Computed values

MnFe5 [F-43m], at 5 GPa / DFT (r2SCAN) / softest optical mode frequency at q = 0 (negative if unstable) 185.9 cm-1
I<sub>5</sub>In<sub>2</sub>K<sub>3</sub> [#139] / DFT-PBEsol / softest optical mode frequency at q = 0 (negative if unstable) 12.14 cm-1 / average high-frequency dielectric constant 4.829 / n<sub>avg</sub> (long-wavelength limit, mean over directions) 2.198
Nb<sub>2</sub>Pt [#140], (001) biaxial strain, ε = +0.8% / DFT-PBEsol / softest optical mode frequency at q = 0 (negative if unstable) 86.76 cm-1
Hf3LiAl2 [P4/mmm] / hybrid DFT (HSE06) / softest optical mode frequency at q = 0 (negative if unstable) 48.75 cm-1
cadmium carbodiimide (CdCN<sub>2</sub>) [#166], +3% [0001]/[11-20] shear strain / hybrid DFT (HSE06) / softest optical mode frequency at q = 0 (negative if unstable) 176.9 cm-1
AlAsB<sub>3</sub>P<sub>3</sub> [#38] / GFN1-xTB (tight binding) / softest optical mode frequency at q = 0 (negative if unstable) -62.68 cm-1
Co<sub>2</sub>MnSn<sub>4</sub> [#166] / DFT (r2SCAN) / softest optical mode frequency at q = 0 (negative if unstable) 100.7 cm-1
NiSiSr [#129], (001) biaxial strain, ε = -0.5% / DFT-PBEsol / softest optical mode frequency at q = 0 (negative if unstable) 86.79 cm-1
Ni<sub>3</sub>W [#194] / DFT-PBEsol / softest optical mode frequency at q = 0 (negative if unstable) 99.84 cm-1 / basal-plane ρ<sub>e</sub>-ph at 300 K 28.18 micro-ohm cm / c-axis electron-phonon resistivity at 300 K 73.27 micro-ohm cm / electron-phonon coupling constant λ 0.378 / electron mean free path at 300 K 4.541 nm
D022-Al<sub>3</sub>Mg [#139] / DFT-PBEsol / softest optical mode frequency at q = 0 (negative if unstable) 180.2 cm-1
SrGe2Te3 [P-3m1] / hybrid DFT (HSE06) / softest optical mode frequency at q = 0 (negative if unstable) -62.05 cm-1
S<sub>4</sub>TeZr [#10], +1.8% [100]/[010] shear strain / PET-OMat-S+D3(BJ) (machine-learned potential) / softest optical mode frequency at q = 0 (negative if unstable) 49.24 cm-1